Compound, Symmetry, Theory, Result
gadolinium tungsten oxide Gd₂W₂O₉, "P2₁/c, No. 14", DFT-r2SCAN, mean Bader basin volume (Gd) 14.2 Å³; mean Bader basin volume (W) 8.9 Å³; mean Bader basin volume (O) 12.8 Å³
Mo-Co-Rh compound Mo₂Co₃Rh₃, "Pm, No. 6", DFT-r2SCAN, mean Bader basin volume (Mo) 12.9 Å³; mean Bader basin volume (Co) 11.0 Å³; mean Bader basin volume (Rh) 15.0 Å³
sodium lithium lead oxide Na₂Li₂PbO₄, "C2/m, No. 12", DFT-r2SCAN, mean Bader basin volume (Na) 9.0 Å³; mean Bader basin volume (Li) 3.0 Å³; mean Bader basin volume (Pb) 14.1 Å³; mean Bader basin volume (O) 18.3 Å³
Ba6BiAs2Br3, C2/m, r2SCAN+rVV10, mean Bader basin volume (Ba) 30.8 Å³; mean Bader basin volume (Bi) 58.4 Å³; mean Bader basin volume (As) 48.5 Å³; mean Bader basin volume (Br) 44.8 Å³
PuHCl₆, "C2/c, No. 15", r2SCAN+rVV10, mean Bader basin volume (Pu) 16.8 Å³; mean Bader basin volume (H) 2.7 Å³; mean Bader basin volume (Cl) 32.5 Å³
Nb-Fe-Ni compound NbFe₂Ni₈, "C2/m, No. 12", DFT-r2SCAN, mean Bader basin volume (Nb) 12.1 Å³; mean Bader basin volume (Fe) 10.4 Å³; mean Bader basin volume (Ni) 11.5 Å³
calcium palladium germanide Ca₂Pd₄Ge₃, "Cmce, No. 64", DFT-r2SCAN, mean Bader basin volume (Ca) 13.2 Å³; mean Bader basin volume (Pd) 20.4 Å³; mean Bader basin volume (Ge) 17.9 Å³
strontium nickel germanide Sr₂Ni₃Ge₅, "Ibam, No. 72", DFT-r2SCAN, mean Bader basin volume (Sr) 17.1 Å³; mean Bader basin volume (Ni) 15.4 Å³; mean Bader basin volume (Ge) 19.6 Å³
Mn-Ag-Au compound MnAg₂Au, "Pmm2, No. 25", DFT-r2SCAN, mean Bader basin volume (Mn) 12.0 Å³; mean Bader basin volume (Ag) 17.6 Å³; mean Bader basin volume (Au) 20.9 Å³
K2NaIrF6, Fm-3m, DFT-r2SCAN, mean Bader basin volume (K) 19.4 Å³; mean Bader basin volume (Na) 7.2 Å³; mean Bader basin volume (Ir) 13.5 Å³; mean Bader basin volume (F) 14.6 Å³
Hf-Rh compound Hf₂Rh, "I4/mmm, No. 139", DFT-r2SCAN, mean Bader basin volume (Hf) 16.4 Å³; mean Bader basin volume (Rh) 21.9 Å³
erbium ruthenium silicide ErRu₂Si₂, "I4/mmm, No. 139", DFT-r2SCAN, mean Bader basin volume (Er) 15.2 Å³; mean Bader basin volume (Ru) 19.4 Å³; mean Bader basin volume (Si) 13.8 Å³
rubidium neptunium tantalum oxide Rb₂NpTa₃O₁₂, "R3̄m, No. 166", DFT-r2SCAN, mean Bader basin volume (Rb) 30.2 Å³; mean Bader basin volume (Np) 13.2 Å³; mean Bader basin volume (Ta) 9.0 Å³; mean Bader basin volume (O) 15.9 Å³
Zn8Ga6Al, R-3, DFT-r2SCAN, mean Bader basin volume (Zn) 16.8 Å³; mean Bader basin volume (Ga) 17.6 Å³; mean Bader basin volume (Al) 12.2 Å³
SrIr2Ga9, P6/mmm, DFT-r2SCAN, mean Bader basin volume (Sr) 20.8 Å³; mean Bader basin volume (Ir) 21.5 Å³; mean Bader basin volume (Ga) 17.9 Å³
titanium(II) oxide, "Cm, No. 8", r2SCAN+U, mean Bader basin volume (Ti) 10.1 Å³; mean Bader basin volume (O) 11.9 Å³
Rb₅IO₆, "C2/m, No. 12", DFT-r2SCAN, mean Bader basin volume (Rb) 26.1 Å³; mean Bader basin volume (I) 8.9 Å³; mean Bader basin volume (O) 16.2 Å³
Zn-Ga compound Zn₁₃Ga₃, "Amm2, No. 38", DFT-r2SCAN, mean Bader basin volume (Zn) 16.8 Å³; mean Bader basin volume (Ga) 18.8 Å³
V-Mn-Zn compound V₄Mn₅Zn, "P4/mmm, No. 123", DFT-r2SCAN, mean Bader basin volume (V) 12.0 Å³; mean Bader basin volume (Mn) 14.7 Å³; mean Bader basin volume (Zn) 14.7 Å³
VO₅I, "Cc, No. 9", r2SCAN+rVV10, mean Bader basin volume (V) 6.7 Å³; mean Bader basin volume (I) 14.2 Å³; mean Bader basin volume (O) 14.8 Å³
HgAg₂GeS₄, "Pc, No. 7", DFT-r2SCAN, mean Bader basin volume (Ag) 22.2 Å³; mean Bader basin volume (Hg) 24.6 Å³; mean Bader basin volume (Ge) 13.2 Å³; mean Bader basin volume (S) 25.8 Å³
LaKTeSe, "R3m, No. 160", r2SCAN+rVV10, mean Bader basin volume (K) 22.3 Å³; mean Bader basin volume (La) 23.2 Å³; mean Bader basin volume (Te) 51.2 Å³; mean Bader basin volume (Se) 43.1 Å³
rubidium silver calcium fluoride RbAg₂Ca₂F₇, "C2/m, No. 12", DFT-r2SCAN, mean Bader basin volume (Rb) 26.6 Å³; mean Bader basin volume (Ag) 19.1 Å³; mean Bader basin volume (Ca) 11.5 Å³; mean Bader basin volume (F) 15.8 Å³
RbKF6, C2/m, DFT-r2SCAN, mean Bader basin volume (Rb) 27.0 Å³; mean Bader basin volume (K) 20.4 Å³; mean Bader basin volume (F) 15.6 Å³
Pt5B, P21/c, DFT-r2SCAN, mean Bader basin volume (Pt) 16.1 Å³; mean Bader basin volume (B) 4.8 Å³
C₇H₁₂N₄O₃S, "P2₁, No. 4", r2SCAN+rVV10, mean Bader basin volume (C) 9.7 Å³; mean Bader basin volume (H) 3.9 Å³; mean Bader basin volume (O) 17.8 Å³; mean Bader basin volume (N) 16.2 Å³; mean Bader basin volume (S) 5.6 Å³
Y-Au-Al compound Y₃Au₅Al₆, "Pmmn, No. 59", DFT-r2SCAN, mean Bader basin volume (Y) 15.5 Å³; mean Bader basin volume (Au) 32.5 Å³; mean Bader basin volume (Al) 9.5 Å³
Pd-Ag-Ga compound Pd₅AgGa, "P4/mmm, No. 123", DFT-r2SCAN, mean Bader basin volume (Pd) 16.9 Å³; mean Bader basin volume (Ag) 15.4 Å³; mean Bader basin volume (Ga) 11.1 Å³
V2Ru, C2/m, DFT-r2SCAN, mean Bader basin volume (V) 10.7 Å³; mean Bader basin volume (Ru) 18.3 Å³
tin silicide SnSi₂₃, "Pm3̄n, No. 223", DFT-r2SCAN, mean Bader basin volume (Sn) 22.6 Å³; mean Bader basin volume (Si) 21.3 Å³
BiCe₃O₄Cl₄, "Pmm2, No. 25", r2SCAN+U, mean Bader basin volume (Ce) 18.1 Å³; mean Bader basin volume (Bi) 19.3 Å³; mean Bader basin volume (O) 12.5 Å³; mean Bader basin volume (Cl) 26.5 Å³
Ti2MnRh, P4/mmm, DFT-r2SCAN, mean Bader basin volume (Ti) 9.6 Å³; mean Bader basin volume (Mn) 16.0 Å³; mean Bader basin volume (Rh) 19.8 Å³